Simulation summary

BaHgO2 in R-3m
functional: mBEEF
computed electronic band gap: 2.92 eV

SSb2Se2, nanosheet
functional: rev-vdW-DF2
formation enthalpy: -0.25 eV atom⁻¹

ordered BiTa0.5Nb0.5O4 in P-1, superlattice period 2 + 2
functional: r²SCAN
average distance between Nb and its 6 nearest neighbours: 2.018 Å

Mg2Sn2Sr in I4/mmm
functional: GGA-PBEsol
average volume per atom: 27.5 A^3/atom

MnNi5 in Amm2
functional: HISS
mean density of states in a window of roughly ±0.4 eV centred on E_F: 0.247 states/eV per atom
spin polarisation near the Fermi level: -21.61 %
maximum local spin moment: 3.991 μ_B

Ba2SrBi2 in P-3m1
functional: HSE06
computed electronic band gap: 0.57 eV

AgAuIn4 in P-6m2, superlattice period 1 + 1
functional: HSE06
average volume per atom: 22.9 A^3/atom

zinc-blende aluminum nitride
functional: LAK
computed electronic band gap: 4.38 eV
measured: band gap = 5.34 eV (zincblende)

FeGa2MnNi4 in P4/mmm
functional: mBEEF
computed electronic band gap: 0.00 eV

Al2AsInNP in Pm, superlattice period 1 + 1
functional: revTPSS
formation enthalpy: -0.34 eV atom⁻¹

N2SrZr in R-3m
functional: r²SCAN
hole effective mass (harmonic mean over directions): 0.425 mₑ

Hf2InMg in P4/mmm
functional: PET-OMAD-S (machine-learned potential)
Hill-averaged shear modulus G_H: 39.48 GPa
VRH Young's modulus: 102.3 GPa
c11: 111.5 GPa
c12: 69.40 GPa
c13: 68.21 GPa
c33: 118.6 GPa